Compound  Space group  Case  Method  Remark  Result
monoclinic BiSbGa2Te6  Pm, #6  -  SevenNet-0+D3(BJ) (machine-learned potential)  without LO-TO splitting  highest Γ-point phonon frequency 193 cm⁻¹
tetragonal ordered InP0.5Sb0.5  P-4m2, #115  neutral vacancy on the P sublattice, pure-element reservoirs, 32-atom supercell  PBE+D3(BJ)  doubtful: it includes the strain energy of another functional's geometry  formation energy E_f 1.81 eV
triclinic SiO2  P1, #1  neutral vacancy on the O sublattice (site 2 of 8), 24-atom simulation cell  DFT (PBE)  -  average outward displacement of the defect's nearest neighbors -0.235 Å; displacement d_max of the most displaced host atom 0.351 Å
monoclinic LiFeI4  C2/m, #12  freestanding sheet, 1 monolayer  vdW-DF2  -  work function φ 6.00 eV
(110)-oriented orthorhombic CoPt2Ni surface  Pmmm, #47  film thickness 8.6 Å  BLYP  -  calculated band gap Eg 0.00 eV
(110)-oriented tetragonal Pb4TeSSe2 surface  P4mm, #99  film thickness 15.4 Å  r2SCAN meta-GGA  -  calculated band gap Eg 0.61 eV
orthorhombic Mg3Zr3Tl2  Amm2, #38  Nb-on-Zr substitution (site 1 of 2), 8.33% Nb doping  DFT-LDA  -  cell parameter a 4.841 Å; cell parameter along the b axis 6.575 Å; lattice parameter c 10.48 Å; mean distance between the dopant and its 12 nearest neighbours 3.084 Å; per-atom volume change ΔV/V0 -0.829 %
zinc-blende GaP  F-43m  neutral Ga-on-P antisite, 32-atom cell  r2SCAN meta-GGA  doubtful: the moment doesn't fit the electron count, so bands are partly filled on this k-mesh  M_tot per cell 0.889 Bohr magnetons; highest spin moment of any atom 0.095 Bohr magnetons